DFT results

Compound, Symmetry, Case, Method, "Magnetic ions' share of the states at the poorer edge of the gap by DMFT, taken as 0 if there is no gap or a wide band sets it [%]"
Fe5Ge, P-3m1, "double counting: fixed, kelvin: 600", r²SCAN+DMFT at 600 K with a fixed double counting, 0.00
MnNi2, I41/amd, "double counting: fixed, kelvin: 1000", r²SCAN+DMFT at 1000 K with a fixed double counting, 0.00
CsCl-type MnNi, -, "double counting: fixed, kelvin: 600", r²SCAN+DMFT at 600 K with a fixed double counting, 0.00
MnGa2, P4/mmm, "double counting: fixed, kelvin: 600", r²SCAN+DMFT at 600 K with a fixed double counting, 0.00
Sr2Ru3O8, C2/m, "double counting: fixed, kelvin: 600", r²SCAN+DMFT at 600 K with a fixed double counting, 0.00
Zr5Co4Ni, P4/mmm, "double counting: fixed, kelvin: 600", r²SCAN+DMFT at 600 K with a fixed double counting, 0.00
CoPt2, I4/mmm, "double counting: fixed, kelvin: 600", r²SCAN+DMFT at 600 K with a fixed double counting, 0.00
NbFe6Ge6, P6/mmm, "double counting: fixed, kelvin: 600", r²SCAN+DMFT at 600 K with a fixed double counting, 0.00
Co14Al, P42/mnm, "double counting: fixed, kelvin: 600", r²SCAN+DMFT at 600 K with a fixed double counting, 0.00
Mn2Fe7, P-3m1, "double counting: fixed, kelvin: 600", r²SCAN+DMFT at 600 K with a fixed double counting, 0.00
NaMnGe, P4/nmm, "double counting: fixed, kelvin: 600", r²SCAN+DMFT at 600 K with a fixed double counting, 0.00
MnB4, Pnnm, "double counting: fixed, kelvin: 600", r²SCAN+DMFT at 600 K with a fixed double counting, 0.00
NbMnB3, Cmcm, "double counting: fixed, kelvin: 1200", r²SCAN+DMFT at 1200 K with a fixed double counting, 0.00
barite-type BaMnO4, -, "double counting: following, kelvin: 600", r²SCAN+DMFT at 600 K, 0.00
Fe2CoSn3, Cmmm, "double counting: fixed, kelvin: 600", r²SCAN+DMFT at 600 K with a fixed double counting, 0.00
Co4Ni3, P63/m, "double counting: fixed, kelvin: 600", r²SCAN+DMFT at 600 K with a fixed double counting, 0.00
MnCo7, Fm-3m, "double counting: fixed, kelvin: 600", r²SCAN+DMFT at 600 K with a fixed double counting, 0.00
full-Heusler Co2TiSi, -, "double counting: fixed, kelvin: 600", r²SCAN+DMFT at 600 K with a fixed double counting, 0.00
Cu2NiSiO5, C2/m, "double counting: following, kelvin: 600", r²SCAN+DMFT at 600 K, 45
Cr7(PO4)6, P-1, "double counting: following, kelvin: 600", r²SCAN+DMFT at 600 K, 78
NiRh14, P42/mnm, "double counting: fixed, kelvin: 600", r²SCAN+DMFT at 600 K with a fixed double counting, 0.00
Rh2VSn, I4/mmm, "double counting: fixed, kelvin: 600", r²SCAN+DMFT at 600 K with a fixed double counting, 0.00
Nb2Co12P7, P-6, "double counting: fixed, kelvin: 600", r²SCAN+DMFT at 600 K with a fixed double counting, 0.00
Mn4Ni15Ga, P4/mmm, "double counting: fixed, kelvin: 600", r²SCAN+DMFT at 600 K with a fixed double counting, 0.00
LaMnSi2, Cmcm, "double counting: fixed, kelvin: 600", r²SCAN+DMFT at 600 K with a fixed double counting, 0.00
SrV2O5, Pmmn, "u: 5.8, j: 0.1, double counting: following, kelvin: 600", r²SCAN+DMFT at 600 K with U = 5.8 eV and J = 0.1 eV, 86
V3Si2O8, Cmce, "double counting: fixed, kelvin: 600", r²SCAN+DMFT at 600 K with a fixed double counting, 0.00
MnCoAl2, P4/mmm, "double counting: fixed, kelvin: 600", r²SCAN+DMFT at 600 K with a fixed double counting, 0.00
MnPtSb, F-43m, "double counting: fixed, kelvin: 600", r²SCAN+DMFT at 600 K with a fixed double counting, 0.00
Fe3GaSi2, P6/mmm, "double counting: fixed, kelvin: 600", r²SCAN+DMFT at 600 K with a fixed double counting, 0.00
double perovskite Ca2CoTeO6, -, "double counting: following, kelvin: 600", r²SCAN+DMFT at 600 K, 49
Mn4FeSi3, P-31m, "double counting: fixed, kelvin: 600", r²SCAN+DMFT at 600 K with a fixed double counting, 0.00